At the r2SCAN+rVV10 level, a Bi2O2Se(101)/Cu2MgSiS4(010) junction shows an interface separation energy of 0.434 J/m^2, a minimum distance across the interface d_min of 2.09 Å and an interface dipole potential step ΔV of -0.715 eV.

At the r2SCAN+rVV10 level, an Ag(111)/RbNdSe2(0001) junction (remark: this method failed a lab check: work of separation) shows an interface separation energy of 0.286 J/m^2.

At the r2SCAN+rVV10 level, a MoSe2(0001)/Rb2O(111) junction shows an interface separation energy of 0.375 J/m^2, a minimum distance across the interface d_min of 3.41 Å and an interface dipole potential step ΔV of 2.72 eV.

According to r2SCAN+rVV10, I4/mmm SrGa4(101) on Pnma SnSe(100) (remark: this method failed a lab check: work of separation) has an interface separation energy of 0.848 J/m^2.

According to r2SCAN+rVV10, a Pd(111)/YIr2(111) junction has an interface separation energy of 4.29 J/m^2, a minimum distance across the interface d_min of 2.52 Å and a work function of Pd minus that of YIr2 of 1.55 eV.

According to r2SCAN+rVV10, a NbPd3(001)/TiN(100) junction, fit 2 has an interface separation energy of 2.70 J/m^2, a minimum distance across the interface d_min of 2.13 Å and a work function of NbPd3 minus that of TiN of 1.94 eV.

According to r2SCAN+rVV10, a LaRh2(110)/AlGaN2(100) [wurtzite (11-20)] junction (remark: this method failed a lab check: work of separation) has an interface separation energy of 2.35 J/m^2.

According to r2SCAN+rVV10, P42/mnm IrO2(100) on Fd-3m ZnAl2O4(110) (remark: this method failed a lab check: work of separation) has an interface separation energy of 2.55 J/m^2.